First-principles data

| crystal | space group | method | zero-point renormalization of the band gap [meV] | band gap renormalization at 300 K relative to the static lattice [meV] | temperature derivative of the energy gap around 300 K [meV/K] |
|---|---|---|---|---|---|
| trigonal LiScSe2 | P3m1 | PBEsol's harmonic phonons, and in part a learned potential's expansion of a structure that it relaxed and DFT didn't | -94 | -45 | 0.068 |